Simulation summary

Within RPBE//r2SCAN+rVV10, the reaction 1/2 S2(g) → S(surface) on initially bare Rh(111), after adsorbing 1.3 S per nm² (0.75 nm² cell) (remark: r2SCAN+rVV10 missed its lab check; r2SCAN+rVV10's magnetism here may be an artefact) is found to have a mean energy of reaction for building up this coverage from zero of -2.61 eV. Within RPBE//r2SCAN+rVV10, the reaction HF(g) → HF(surface, split or whole) on hydroxylated m-ZrO2(001) (7.5 bridging OH/nm²) after adsorption of 7.5 HF/nm² (surface area of 1.07 nm² per cell) (remark: not checked against measurements; a rebuilt layer, which a real surface needn't reach) is found to have a mean energy of reaction for building up this coverage from zero of -0.72 eV and an incremental reaction energy, averaged from 5.6 per nm² up to this coverage of -0.62 eV.